{"compound": "Al3 Cu2 Ni1 Zr3", "space_group": "P-62m", "method": "r2SCAN meta-GGA", "computed band gap [eV]": 0.00}
{"compound": "As3 Co3 H2 Na1 O12", "space_group": "C2/c", "method": "HSE06 hybrid DFT", "computed band gap [eV]": 3.94}
{"compound": "Br4 Hg1 Sn1 Tl2", "space_group": "C2/m", "method": "r2SCAN+rVV10", "computed band gap [eV]": 1.83}
{"compound": "Au2 Bi1 Tb5", "space_group": "I4/mcm", "method": "r2SCAN meta-GGA", "remark": "4f levels left out", "computed band gap [eV]": 0.00}
{"compound": "F2 O1 V1", "space_group": "P1", "method": "HSE06 hybrid DFT", "computed band gap [eV]": 2.72}
{"compound": "Ni1 Rh2 Zn1", "space_group": "P4/mmm", "method": "HSE06 hybrid DFT", "computed band gap [eV]": 0.00}
{"compound": "Cd4 Na1 P2 Sb1", "space_group": "R-3m", "method": "HSE06 hybrid DFT", "computed band gap [eV]": 0.26}
{"compound": "C8H15Cl3N2O4", "space_group": "P2_1", "method": "HSE06 hybrid DFT", "computed band gap [eV]": 5.89}
{"compound": "YAg3S3", "space_group": "R-3", "method": "HSE06 hybrid DFT", "computed band gap [eV]": 2.25}
{"compound": "Co2P2O7·2H2O", "space_group": "P2_1/c", "method": "HSE06 hybrid DFT", "computed band gap [eV]": 4.88}
{"compound": "Al4 Cu15 In1", "space_group": "P4/mmm", "method": "r2SCAN meta-GGA", "computed band gap [eV]": 0.00}
{"compound": "O2 Sc2 Te1", "space_group": "I4/mmm", "method": "r2SCAN meta-GGA", "computed band gap [eV]": 0.36}
{"compound": "Tl4ErY3S8", "space_group": "R-3m", "method": "r2SCAN+rVV10", "remark": "4f levels left out", "computed band gap [eV]": 1.67}
{"compound": "C1 Ge6 La12", "space_group": "R-3", "method": "r2SCAN meta-GGA", "computed band gap [eV]": 0.00}
{"compound": "ScPd2Sb", "space_group": "Fm-3m", "method": "r2SCAN meta-GGA", "computed band gap [eV]": 0.00}
{"compound": "C11H19Cl2NO3RuS2", "space_group": "P-1", "method": "HSE06 hybrid DFT", "computed band gap [eV]": 2.19}
{"compound": "Cl12 Cs1 Na3 Sr4", "space_group": "Im-3", "method": "HSE06 hybrid DFT", "computed band gap [eV]": 6.55}
{"compound": "NiMn3O8", "space_group": "R-3m", "method": "HSE06 hybrid DFT", "computed band gap [eV]": 2.79}
{"compound": "TlNpVBr6", "space_group": "P-31c", "method": "HSE06 hybrid DFT", "computed band gap [eV]": 3.67}
{"compound": "Co1 Fe1 S3", "space_group": "Cmc2_1", "method": "r2SCAN meta-GGA", "computed band gap [eV]": 0.00}
{"compound": "Ba2LaPaS6", "space_group": "P21/c", "method": "HSE06 hybrid DFT", "computed band gap [eV]": 3.23}
{"compound": "C25H27N3O4", "space_group": "P1", "method": "HSE06 hybrid DFT", "computed band gap [eV]": 3.14}
{"compound": "MnMoF6", "space_group": "R-3", "method": "HSE06 hybrid DFT", "computed band gap [eV]": 2.27}
{"compound": "Mn3 O8 Te1", "space_group": "Cmc2_1", "method": "HSE06 hybrid DFT", "computed band gap [eV]": 2.72}